Computed values

According to GGA-PBEsol, Mo substituting for Ta in TaO2F (Ima2) (1 in 8) has a substitution energy E_sub of 3.60 eV.
According to r²SCAN, the (010) facet of orthorhombic ScMoB2 (No. 38) (film thickness 9.7 Å) has a specific surface energy of 3.23 J m-2.
At the HSEsol level, the point defect C_B in hexagonal YFeCo3B (No. 191) (site fraction 1/6) shows a density of electronic states g(E) within roughly 0.4 eV on either side of the Fermi level of 0.271 states/eV per atom, a spin polarization ratio near the Fermi energy of -9.47 %, a net μ_spin per cell of 36.94 μB and a maximum local spin moment of 3.083 μB.
At the PBE0 level, the point defect Va_S^{×} (next to 5 Ba and 1 Sn) in orthorhombic Ba3SnS4 (No. 25) (supercell of 32 atoms) shows a calculated largest gap near E_F of 1.069 eV and a calculated occupied-unoccupied gap of 0.773 eV.
At the GGA-PBEsol level, a neutral As vacancy (site 4 of 4) in Ga7P3As4 (Imm2) (28-atom cell, from the pure elements) shows a ΔE_f of 2.91 eV.
At the HISS level, tetragonal YPd5Si (No. 123) shows a density of electronic states g(E) within roughly 0.4 eV on either side of the Fermi level of 0.130 states/eV per atom.
According to GGA-PBEsol, Sn substituting for Ga (site 1 of 5) in Ba2CuGa7 (C222) (1 in 21) has a density of electronic states g(E) within roughly 0.4 eV on either side of the Fermi level of 0.339 states/eV per atom.
At the SCAN+rVV10 level, the (001) facet of tetragonal Ni4InSn6 (No. 121) (film thickness 14.1 Å) (remark: doubtful: it includes the strain energy of another functional's geometry) shows a specific surface energy of 0.66 J m-2.
According to HSE, the point defect Au_Pd in orthorhombic YScPd (No. 62) (site fraction 1/8) has a density of electronic states g(E) within roughly 0.4 eV on either side of the Fermi level of 0.822 states/eV per atom.
According to HSE12s, hexagonal Ag12Al5Ga (No. 189) (remark: doubtful: it includes the strain energy of another functional's geometry) has an Ag2Al–Ag2Ga mixing energy (P-62m endmembers as reference) of 1.105 meV/atom.
According to r²SCANh, monoclinic LaAlTa2O8 (No. 8) has a calculated largest gap near E_F of 4.716 eV and a calculated occupied-unoccupied gap of 4.716 eV.
At the PET-MAD-S 1.6+D3(BJ) (machine-learned potential) level, monoclinic IrSbAs (No. 14) shows a V/N of 19.8 Å3/atom.
At the PET-OMat-S (machine-learned potential) level, the (11-20) surface of Hf3ZrBi2As2 (P3m1) (7.8 Å film) shows a specific surface energy of 1.16 J m-2.
At the r²SCAN level, the (11-20) surface of Ru2NiCu5 (P3m1) (6.4 Å film) shows a calculated E_gap of 0.00 eV.
At the HSEsol level, hexagonal Zr5GaSn3 (No. 193) shows a density of electronic states g(E) within roughly 0.4 eV on either side of the Fermi level of 0.489 states/eV per atom.
According to r²SCAN, monoclinic TlAsSe3 (No. 4) has a conduction-band effective mass of 0.26 m_0.
At the MACE-MPA-0+D3(BJ) (machine-learned potential) level, the (11-20) surface of NaLiBe2P2 (P-3m1) (7.3 Å film) shows a specific surface energy of 1.12 J m-2.
At the r²SCAN level, monoclinic Sc2Ag2Ti2Se5S3 (No. 8) shows a ScAgTiS4–ScAgTiSe4 mixing energy (Imma endmembers as reference) of 10.82 meV/atom.
At the MGGAC level, the point defect Mn_Pd^{×} (site 1 of 4) in tetragonal Sc2MnPd9 (No. 123) (supercell of 24 atoms) shows a density of electronic states g(E) within roughly 0.4 eV on either side of the Fermi level of 0.501 states/eV per atom, a spin polarization ratio near the Fermi energy of 0.72 %, a net μ_spin per cell of 14.29 μB and a maximum local spin moment of 4.225 μB.
According to r²SCAN, trigonal Ta2NbFe8Ga (No. 156) (remark: doubtful: the run may have ended in a false, metastable or unconverged electronic or spin state) has a density of electronic states g(E) within roughly 0.4 eV on either side of the Fermi level of 0.843 states/eV per atom, a spin polarization ratio near the Fermi energy of 1.14 % and a maximum local spin moment of 2.638 μB.
At the HSE level, orthorhombic La2YMn4Sn4 (No. 71) (remark: not the ground state) shows a density of electronic states g(E) within roughly 0.4 eV on either side of the Fermi level of 0.522 states/eV per atom, a spin polarization ratio near the Fermi energy of -60.52 % and a maximum local spin moment of 4.367 μB.
According to r²SCAN, the point defect As_P^{×} (site 4 of 4) in monoclinic InAl7P4As4 (No. 6) (supercell of 32 atoms) has an average displacement of first-nearest-neighbor atoms away from the defect site of 0.051 Å and a largest host-atom relaxation distance of 0.061 Å.
According to r²SCAN+rVV10, Co2RuNiCu3 (Fmm2) has a density of electronic states g(E) within roughly 0.4 eV on either side of the Fermi level of 0.842 states/eV per atom, a spin polarization ratio near the Fermi energy of -37.67 % and a maximum local spin moment of 2.024 μB.
At the MACE-MPA-0 (machine-learned potential) level, cubic Ba3AlO (No. 221) shows a G_VRH of 20.35 GPa, a VRH Young's modulus of 50.31 GPa, a C11 of 59.20 GPa, a C12 of 18.05 GPa, a C44 of 20.20 GPa and a Poisson's ratio (Voigt–Reuss–Hill average) of 0.236.